## HgCdTe2 (space group P-4m2), electrons
HSE06 + SOC results
peak τ-scaled power factor σS²/τ at 300 K: 0.77 ×10¹⁰ W/(m K² s)
peak τ-scaled power factor σS²/τ at 600 K: 2.2 ×10¹⁰ W/(m K² s)
peak τ-scaled power factor σS²/τ at 900 K: 4.1 ×10¹⁰ W/(m K² s)

## C4H8ClLiO2 (space group P2_12_12_1)
r²SCAN+rVV10 results
maximum phonon wavenumber: 3117 cm^-1
average phonon frequency: 1164 cm^-1
Debye temperature from the mean lattice vibrational frequency: 2233 K
max. phononic bandgap width: 1502 cm^-1
E_ZPE: 216.5 meV/atom
cV(298 K): 1.13 J/(g K)

## P2 Se6 Tb1 Tl1 (space group P2_1)
r²SCAN+rVV10 results
maximum phonon wavenumber: 508 cm^-1
highest zone-centre LO frequency: 507 cm^-1
average phonon frequency: 172 cm^-1
Debye temperature from the mean lattice vibrational frequency: 329 K
max. phononic bandgap width: 128 cm^-1
E_ZPE: 31.9 meV/atom

## KAlAs2O7 (space group P-1), electrons
r²SCAN + SOC results
thermopower S with 1e+18 carriers/cm³ at 300 K: -406 uV/K
thermopower S with 1e+19 carriers/cm³ at 300 K: -215 uV/K
thermopower S with 1e+20 carriers/cm³ at 300 K: -70 uV/K

## Ca2 N2 Ni1 (space group I4/mmm)
r2SCAN results
maximum phonon wavenumber: 835 cm^-1
highest zone-centre LO frequency: 835 cm^-1
average phonon frequency: 306 cm^-1
Debye temperature from the mean lattice vibrational frequency: 587 K
max. phononic bandgap width: 264 cm^-1
E_ZPE: 56.9 meV/atom

## YBiO4 (space group P21/c)
r2SCAN results
highest polar LO phonon frequency: 678 cm^-1

## Ce1 Cr1 O1 S2 (space group C2/m)
r2SCAN results
shortest Cr–O bond length: 1.97 angstrom
shortest Ce–O bond length: 2.32 angstrom
shortest Cr–S bond length: 2.44 angstrom

## Bi3 O7 Ta1 (space group C222_1), n-type conduction
HSE06 + SOC results
thermopower S with 1e+18 carriers/cm³ at 900 K: -749 uV/K
thermopower S with 1e+19 carriers/cm³ at 900 K: -551 uV/K
thermopower S with 1e+20 carriers/cm³ at 900 K: -352 uV/K
thermopower S with 1e+21 carriers/cm³ at 900 K: -154 uV/K

## La2MgTiO6 (lanthanum magnesium titanate) (space group P2_1/c), absolute temperature 300 K
r2SCAN results
lattice contribution to the thermal conductivity: 4.3 W m-1 K-1
kL (no isotope scattering): 4.3 W m-1 K-1
polycrystalline lattice thermal conductivity (100 nm grain size): 2.7 W m-1 K-1
phonon thermal diffusivity Dph: 1.6 mm²/s
isochoric volumetric heat capacity: 2.69 MJ/(m³ K)
anharmonic phonon line width in % of frequency (heat-capacity-weighted average): 3.0

## Ca1 La2 O6 Zr1 (space group R3), absolute temperature 300 K
r2SCAN results
frequency at which the normalised accumulated lattice thermal conductivity reaches 50%: 46 cm^-1
frequency at which the normalised accumulated lattice thermal conductivity reaches 90%: 90 cm^-1

## KLiSO4 (potassium lithium sulfate) (space group P31c)
r2SCAN results
static εr: 5.2

## MoTe2 (molybdenum ditelluride) (space group P2_1/m), hole-type charge carriers
r²SCAN + SOC results
remark: The undoped crystal's own electrons and holes change the coefficient by 10 μV/K or more up to 10²⁰ per cm³ at 300 K, up to 10²¹ at 600 K and up to 10²¹ at 900 K, and the second set's often at heavier doping and lower temperature too. Those values, of which some even have their sign reversed, hang on the overlap, and on giving electrons and holes the same relaxation time. r2SCAN can close a real gap. HSE06 gives these bands no gap
thermopower S with 1e+18 carriers/cm³ at 600 K: -12 uV/K
thermopower S with 1e+19 carriers/cm³ at 600 K: -11 uV/K
thermopower S with 1e+20 carriers/cm³ at 600 K: 3 uV/K
thermopower S with 1e+21 carriers/cm³ at 600 K: 79 uV/K

## Sr2ZnS3 (space group Pnma)
r2SCAN results
centre wavenumber of the strongest Raman band: 321 cm^-1
Raman peak area percent (strongest line): 25
Raman scattering efficiency of the most intense mode: 110 ×10⁻⁹ per cm per sr
Raman scattering efficiency integrated over the whole spectrum: 430 ×10⁻⁹ per cm per sr
mean ε∞: 4.86

## Ba1 Ca1 F7 Sb1 (space group P2_1/c)
r2SCAN results
formation energy per atom: -3.50 eV/atom

## Tb(SO4)F·H2O (space group P2_1/c)
r2SCAN results
rms vibrational amplitude of S in the a direction at 298 K: 0.073 angstrom
u_rms(S) along b at 298 K: 0.073 angstrom
298 K rms displacement ⟨u_c²⟩^(1/2) of sulfur atoms: 0.075 angstrom
rms vibrational amplitude of O in the a direction at 298 K: 0.106 angstrom
u_rms(O) along b at 298 K: 0.099 angstrom
298 K rms displacement ⟨u_c²⟩^(1/2) of oxygen atoms: 0.107 angstrom

## La2 O6 Rh1 Y1 (space group P2_1/c)
r2SCAN results
clamped-ion dielectric permittivity ε(∞): 5.26
ε0 − ε∞: 16.6
index of refraction: 2.29
optical birefringence: 0.041
electronic zero-frequency reflectivity R(0): 0.154
electronic polarisability: 19.3 Å³ per formula unit

## BaPt2Al5 (space group Immm)
PBEsol + SOC results
temperature coefficient of resistance (TCR) at 300 K: 0.37 % per K
77 K resistivity: 3.4 μΩ·cm
electrical resistivity ρ at 300 K of a 8 nm wire oriented along the most favourable of the three axes: 29 μΩ·cm
current-weighted MFP at 300 K: 10 nm
transport relaxation time τtr (Drude model, 300 K): 12 fs
carrier thermal conductivity at 300 K according to the Wiedemann–Franz law: 35 W m-1 K-1

## α-terbium sesquisulfide
r2SCAN results
rms atomic displacement of terbium per Cartesian direction at 298 K: 0.080 angstrom
rms atomic displacement of sulfur per Cartesian direction at 298 K: 0.083 angstrom

## As2 Mg1 O4 (space group P4_2/mbc)
r2SCAN results
remark: without LO-TO splitting
highest-frequency Γ mode without LO–TO splitting: 853 cm^-1

## As4 Cd1 In2 Si1 (space group I-42m)
r²SCAN+rVV10 results
Δa/a (%) per 1% ΔV/V: 0.32
percentage change in lattice constant c for a volume change of 1%: 0.36

## Ag1 Mg1 O7 P2 (space group C2)
r2SCAN results
energy above the convex hull: 1 meV/atom
cohesive energy per atom: 5.02 eV/atom
crystal density: 4.05 g/cm³

## Al2 Ba1 Si2 (space group Pnma)
r²SCAN + SOC results
remark: The undoped crystal's own electrons and holes change the coefficient by 10 μV/K or more up to 10²⁰ per cm³ at 300 K, up to 10²⁰ at 600 K and up to 10²¹ at 900 K, and the second set's often at heavier doping and lower temperature too. Those values, of which some even have their sign reversed, hang on the overlap, and on giving electrons and holes the same relaxation time. r2SCAN can close a real gap. HSE06 gives these bands no gap
σcc/τ at zero doping and T = 300 K: 6.8 ×10¹⁸ per Ω m s
σcc/τ at zero doping and T = 600 K: 9.1 ×10¹⁸ per Ω m s
σcc/τ at zero doping and T = 900 K: 12 ×10¹⁸ per Ω m s

## Ba1 Ge2 Hf1 O7 (space group C2), absolute temperature 300 K
r2SCAN results
κ_lat (a axis): 4.5 W m-1 K-1
lattice thermal conductivity κl in the b direction: 2.7 W m-1 K-1
κL,c: 5.0 W m-1 K-1

## Ge1 S3 Si1 (space group P2_1/c), absolute temperature 600 K
r²SCAN+rVV10 results
median mean free path of heat carriers: 14 nm
κ-weighted median phonon speed: 2.1 km/s
median lifetime of heat-carrying phonons: 6.0 ps

## elpasolite Cs2NaScF6 (space group Fm-3m), hole-type charge carriers
HSE06 + SOC results
remark: The holes are so heavy that they may hop rather than move in bands, which the calculation assumes
thermopower S with 1e+18 carriers/cm³ at 900 K: 914 uV/K
thermopower S with 1e+19 carriers/cm³ at 900 K: 716 uV/K
thermopower S with 1e+20 carriers/cm³ at 900 K: 518 uV/K
thermopower S with 1e+21 carriers/cm³ at 900 K: 320 uV/K

## Pd5InP (space group P4/mmm)
r²SCAN + SOC results
remark: The undoped crystal's own electrons and holes change the coefficient by 10 μV/K or more up to 10²¹ per cm³ at 300 K, up to 10²¹ at 600 K and up to 10²¹ at 900 K, and the second set's often at heavier doping and lower temperature too. Those values, of which some even have their sign reversed, hang on the overlap, and on giving electrons and holes the same relaxation time. r2SCAN can close a real gap
intrinsic conductivity normalised by the relaxation time τ at 300 K: 230 ×10¹⁸ per Ω m s
intrinsic conductivity normalised by the relaxation time τ at 600 K: 230 ×10¹⁸ per Ω m s
intrinsic conductivity normalised by the relaxation time τ at 900 K: 240 ×10¹⁸ per Ω m s

## K2NbF7 (space group P21/c)
r2SCAN results
vibrational Helmholtz free energy at 50 K: 49 meV/atom
vibrational Helmholtz free energy at 100 K: 46 meV/atom
vibrational Helmholtz free energy at 200 K: 30 meV/atom
vibrational Helmholtz free energy at 298 K: 6 meV/atom
vibrational Helmholtz free energy at 600 K: -107 meV/atom
vibrational Helmholtz free energy at 1000 K: -315 meV/atom

## CaRh2B2 (space group Fddd)
r2SCAN results
rms vibrational amplitude of B in the a direction at 298 K: 0.095 angstrom
u_rms(B) along b at 298 K: 0.078 angstrom
298 K rms displacement ⟨u_c²⟩^(1/2) of boron atoms: 0.081 angstrom

## WO3 (tungsten(VI) oxide) (space group Cmcm)
r2SCAN results
highest polar LO phonon frequency: 1013 cm^-1

## MoI3 (molybdenum triiodide) (space group P6_3/mcm)
r²SCAN+U+rVV10 results
average on-site force constant of Mo: 162 N/m
average on-site force constant of I: 73 N/m

## CrVO3 (space group R-3), at 600 K
r²SCAN+U results
κ_lat (a axis): 14 W m-1 K-1
lattice thermal conductivity κl in the b direction: 14 W m-1 K-1
κL,c: 15 W m-1 K-1

## Ca4 Nb2 O9 (space group P2_1/c)
r2SCAN results
formation energy per atom: -3.24 eV/atom